Within PET-MAD-S 1.6 (machine-learned potential), BiFrBr6 (space group R-3) is found to have a wavenumber of the lowest-lying optical phonon at the Brillouin zone centre (negative if imaginary) of 35.82 cm^-1.
Within PET-OMAD-S (machine-learned potential), VWMoRu (space group F-43m) is found to have a bulk modulus B_0 of 264 GPa.
Within r2SCAN+D3(BJ), Bi2Se2IBr (space group Pm) (+2.4% uniaxial strain along [001]) is found to have an E(ε) − E(0) of 1.855 meV per atom and a σ (uniaxial, tension positive) of 0.718 GPa.
Within MN12-L, Cu2SrO3 (space group Cmmm) is found to have a mean density of states in a window of roughly ±0.4 eV centred on E_F of 0.295 states/eV per atom.